Relaxed structures from a DFT study of atomic P adsorbed on Al-terminated Ni2Al3(10-11)

They can include metastable forms and reference structures, such as a clean host or a free molecule. Learned potentials proposed many of the starting structures, and made any amorphous part.

A slab (Al60Ni30P), relaxed in rev-vdW-DF2 with the first 50 atoms held:
91
Lattice="11.7163 0 0 -5.5533 10.3166 0 0 0 22.5" pbc="T T F"
Al 5.361 1.13 6
Al 1.908 3.193 6
Al -1.546 5.256 6
Al 6.716 7.32 6
Al 3.262 9.383 6
Al 2.685 0.572 6.107
Al 8.154 1.882 6.054
Al -0.769 2.635 6.107
Al 4.7 3.946 6.054
Al 7.493 4.698 6.107
Al 1.246 6.009 6.054
Al 4.039 6.762 6.107
Al -2.208 8.072 6.054
Al 0.585 8.825 6.107
Al 6.055 10.136 6.054
Ni 9.837 0.777 7.418
Ni 6.383 2.841 7.418
Ni 2.929 4.904 7.418
Ni -0.524 6.967 7.418
Ni -3.978 9.031 7.418
Ni 7.162 0.221 7.528
Ni 3.708 2.284 7.528
Ni 0.254 4.348 7.528
Ni -3.2 6.411 7.528
Ni 5.063 8.474 7.528
Al 2.598 0.427 8.839
Al -0.856 2.49 8.839
Al 7.407 4.553 8.839
Al 3.953 6.617 8.839
Al 0.499 8.68 8.839
Al 5.391 1.179 8.892
Al 8.184 1.932 8.946
Al 1.937 3.243 8.892
Al 4.73 3.995 8.946
Al -1.517 5.306 8.892
Al 1.276 6.059 8.946
Al 6.746 7.369 8.892
Al -2.178 8.122 8.946
Al 3.292 9.433 8.892
Al 6.085 10.185 8.946
Ni 7.074 0.074 10.257
Ni 3.62 2.138 10.257
Ni 0.166 4.201 10.257
Ni -3.287 6.264 10.257
Ni 4.975 8.328 10.257
Ni 0.945 1.582 10.366
Ni 9.207 3.645 10.366
Ni 5.753 5.708 10.366
Ni 2.299 7.771 10.366
Ni -1.155 9.835 10.366
Al 8.104 1.795 11.639
Al 4.647 3.86 11.639
Al 1.189 5.929 11.64
Al 6.012 10.047 11.64
Al 2.607 0.448 11.709
Al -0.842 2.507 11.708
Al 7.426 4.586 11.723
Al 3.961 6.637 11.708
Al -2.263 7.98 11.664
Al 0.513 8.697 11.709
Al 5.413 1.217 11.764
Al 1.959 3.285 11.762
Al -1.497 5.344 11.786
Al 6.77 7.405 11.786
Al 3.319 9.472 11.762
Ni 0.825 1.412 13.19
Ni 9.091 3.458 13.18
Ni 5.643 5.517 13.18
Ni -0.476 7.058 13.248
Ni 2.207 7.585 13.19
Ni -3.921 9.116 13.248
Ni -1.257 9.664 13.205
Ni 9.9 0.842 13.266
Ni 6.419 2.901 13.273
Ni 2.957 4.99 13.266
Al 8.005 1.597 14.418
Al 4.52 3.679 14.418
Al 1.068 5.771 14.433
Al 5.93 9.865 14.433
Al 2.702 0.637 14.471
Al 5.346 1.104 14.481
Al -0.764 2.697 14.478
Al 1.868 3.187 14.463
Al 7.473 4.664 14.485
Al -1.573 5.251 14.508
Al 4.092 6.796 14.478
Al 6.724 7.294 14.508
Al -2.306 7.907 14.493
Al 0.635 8.87 14.471
Al 3.275 9.346 14.463
P -3.283 6.272 15.995

A slab (Al60Ni30P), relaxed in rev-vdW-DF2 with the first 50 atoms held:
91
Lattice="11.7163 0 0 -5.5533 10.3166 0 0 0 22.5" pbc="T T F"
Al 5.361 1.13 6
Al 1.908 3.193 6
Al -1.546 5.256 6
Al 6.716 7.32 6
Al 3.262 9.383 6
Al 2.685 0.572 6.107
Al 8.154 1.882 6.054
Al -0.769 2.635 6.107
Al 4.7 3.946 6.054
Al 7.493 4.698 6.107
Al 1.246 6.009 6.054
Al 4.039 6.762 6.107
Al -2.208 8.072 6.054
Al 0.585 8.825 6.107
Al 6.055 10.136 6.054
Ni 9.837 0.777 7.418
Ni 6.383 2.841 7.418
Ni 2.929 4.904 7.418
Ni -0.524 6.967 7.418
Ni -3.978 9.031 7.418
Ni 7.162 0.221 7.528
Ni 3.708 2.284 7.528
Ni 0.254 4.348 7.528
Ni -3.2 6.411 7.528
Ni 5.063 8.474 7.528
Al 2.598 0.427 8.839
Al -0.856 2.49 8.839
Al 7.407 4.553 8.839
Al 3.953 6.617 8.839
Al 0.499 8.68 8.839
Al 5.391 1.179 8.892
Al 8.184 1.932 8.946
Al 1.937 3.243 8.892
Al 4.73 3.995 8.946
Al -1.517 5.306 8.892
Al 1.276 6.059 8.946
Al 6.746 7.369 8.892
Al -2.178 8.122 8.946
Al 3.292 9.433 8.892
Al 6.085 10.185 8.946
Ni 7.074 0.074 10.257
Ni 3.62 2.138 10.257
Ni 0.166 4.201 10.257
Ni -3.287 6.264 10.257
Ni 4.975 8.328 10.257
Ni 0.945 1.582 10.366
Ni 9.207 3.645 10.366
Ni 5.753 5.708 10.366
Ni 2.299 7.771 10.366
Ni -1.155 9.835 10.366
Al 1.203 5.929 11.635
Al 6.005 10.06 11.635
Al 2.606 0.452 11.719
Al 8.098 1.783 11.671
Al -0.844 2.504 11.702
Al 4.639 3.849 11.671
Al 7.431 4.594 11.733
Al 3.959 6.634 11.702
Al -2.263 7.979 11.653
Al 0.517 8.698 11.719
Al 5.414 1.218 11.765
Al 1.952 3.282 11.777
Al -1.474 5.343 11.76
Al 6.758 7.425 11.76
Al 3.319 9.465 11.777
Ni 9.112 3.483 13.148
Ni 5.655 5.548 13.148
Ni 0.823 1.385 13.211
Ni 6.422 2.906 13.194
Ni 2.184 7.571 13.211
Ni -1.269 9.644 13.189
Ni 9.892 0.871 13.286
Ni 2.986 4.996 13.286
Ni -0.478 7.045 13.277
Ni -3.932 9.108 13.277
Al -0.696 2.768 14.434
Al 1.039 5.655 14.398
Al 4.122 6.889 14.434
Al 5.841 9.785 14.398
Al 2.711 0.617 14.488
Al 5.337 1.088 14.467
Al 8.071 1.726 14.51
Al 1.989 3.128 14.482
Al 4.602 3.798 14.51
Al -1.646 5.269 14.453
Al 6.774 7.238 14.453
Al -2.334 7.86 14.465
Al 0.613 8.87 14.488
Al 3.166 9.424 14.482
Al 7.463 4.648 14.567
P 6.375 2.828 15.895
